Formula & Space group & System & Theory & Remark & Result \\
\hline
amorphous Al2O3 with 7.2 OH per nm² & - & MoO2Cl2 adsorbed on a full inhibitor layer of benzotriazole (bound by benzotriazole + OH* → C6H4N3* + H2O; 3.6 per nm²), 1.11 nm² cell & transition-state theory on r²SCAN+rVV10 & not checked against measurements; one patch of a glass that a learned potential made; the slab has a lower form; with estimated vibrations & log10 of the rate constant of molecular desorption in s⁻¹ (250 °C) 13.0 \\
amorphous In-Ga-Zn-O (In:Ga:Zn = 3:1:2) & - & Zn atom (neighbours O at 1.90, 1.91 and 2.04 Å; H at 1.68 Å; nearest metal Zn at 2.92 Å; 1.68 Å from the defect) at an O vacancy holding one H (charge -1; as H on metal; the missing O was bonded to 3 In and 1 Zn; nearest metals Zn at 1.7 Å, In at 2.1 Å, In at 2.4 Å, In at 2.5 Å and In at 3.5 Å) & r2SCAN & such values missed their lab check; a learned potential made the glass; it may ionize in a larger cell; metals trap two of the electrons, and in HSE06 such forms are almost never as stable as charge +1 & quadrupole coupling C_Q of ⁶⁷Zn -19.1 MHz; field-gradient asymmetry η 0.77 \\
monoclinic hafnium oxide & P2$_{1}$/c, no. 14 & Re$_{\mathrm{Hf}}$ & HSE06 & - & highest stable charge 3 e; lowest stable charge -3 e \\
gaseous FeMe & - & name: methyliron & ωB97M-V//ωB97X-D3(BJ) & - & Fe 4s share of the extra electron's orbital in the relaxed anion 53 %; C 2p share of the extra electron's orbital in the relaxed anion 15 %; C 2s share of the extra electron's orbital in the relaxed anion 5 %; share of the extra electron's orbital in the relaxed anion that lies outside the free atoms' occupied shells 24 %; root-mean-square radius of the extra electron's orbital in the relaxed anion 2.5 Å \\